According to r2SCAN-D4//ωB97X-D3(BJ), the gas-phase ion-pair formation e⁻ + SiF(NMe2)2 → SiF(NMe2)⁺ + NMe2⁻ + e⁻ (remark: not checked against measurements) has a reaction threshold energy from thermochemistry at 0 K of 10.14 eV.

At the r2SCAN-D4/SMD//B3LYP-D4 with no outer waters and a literature proton hydration energy level, the aqueous equilibrium [Sn(H2O)6]⁴⁺ ⇌ [Sn(OH)(H2O)5]³⁺ + H⁺ (remark: the same calculation in ωB97M-V/SMD missed its lab check; the method's mean absolute error on like measurements is 4.0 log units) shows an acid dissociation constant (pKa) at 25 °C of -17.0.

According to r2SCAN + a wind-force scattering model, the vacancy-mediated Nb self-diffusion jump in Al₃Nb [I4/mmm] (TiAl3-type (D0_22), jump distance 3.83 Å, fractional displacement (-1, 0, 0)) (remark: this method missed its lab check; the scattering model may not suit this case; may be far off, as the crystal has few carriers; another atom leaves its site on the way; its sign is often wrong in transition metals) has a K (= Z*w·ρ, j ∥ jump direction, negative along the electron flow) of -354 μΩ-cm.

At the HISS level, substitutional Cl on the O site in amorphous In-Ga-O (In:Ga = 1:2) (remark: a learned potential made the glass; not checked against measurements) shows a standard deviation over sites of the reaction energy for filling the O vacancy from ½Cl₂ (charge 0 when empty, +1 when filled, Fermi level at the CBM) of 0.95 eV and a standard deviation over sites of the reaction energy for filling the O vacancy from ½Cl₂ (charge +2 when empty, +1 when filled, Fermi level at the CBM) of 0.89 eV.